K3Au3P2 (R-3m) / r2SCAN, of the electrons alone, at long wavelengths / Δn 0.744 / real part of the refractive index 2.810
LiScSe2 (No. 141) / r2SCAN, of the electrons alone, at long wavelengths / Δn 0.077 / real part of the refractive index 2.798
BaC4O4 (No. 140) / HSE06, of the electrons alone, at long wavelengths / Δn 0.186 / real part of the refractive index 1.735
Cu3VO4 (No. 121) / r2SCAN, of the electrons alone, at long wavelengths / Δn 0.079 / real part of the refractive index 3.193
CuC4N3 (No. 31) / r2SCAN, of the electrons alone / Δn 0.764 / real part of the refractive index 1.931
Na2AgBi (No. 63) / r2SCAN, of the electrons alone, at long wavelengths / Δn 1.045 / real part of the refractive index 3.584
TaNbO2Cl4 (Cm) / r2SCAN, of the electrons alone / Δn 0.543 / real part of the refractive index 2.219
K2AuSb (Cmcm) / r2SCAN, of the electrons alone, at long wavelengths / Δn 0.736 / real part of the refractive index 2.643
α′-Ga2S3 (No. 9) / r2SCAN, of the electrons alone, at long wavelengths / Δn 0.052 / real part of the refractive index 2.360 [lab value: size of the birefringence 0.0239 (β, monoclinic, single crystal)]
La2O2(C4O4) (C2/m) / r2SCAN, of the electrons alone, at long wavelengths / Δn 0.296 / real part of the refractive index 1.944
B2 KF / r2SCAN, of the electrons alone, at long wavelengths / Δn 0.000 / real part of the refractive index 1.459 [lab value: KF (cubic, Fm-3m): refractive index 1.352]
NaBrO2 (C2/c) / r2SCAN, of the electrons alone, at long wavelengths / Δn 0.339
K2PdTe2 (No. 71) / r2SCAN, of the electrons alone / Δn 1.360 / real part of the refractive index 2.656
InOCl (No. 59) / r2SCAN, of the electrons alone / Δn 0.130 / real part of the refractive index 1.857
InTeI (No. 14) / r2SCAN, of the electrons alone, at long wavelengths / Δn 0.415 / real part of the refractive index 2.504
PdGa2Se4 (No. 87) / r2SCAN, of the electrons alone, at long wavelengths / Δn 0.194 / real part of the refractive index 2.963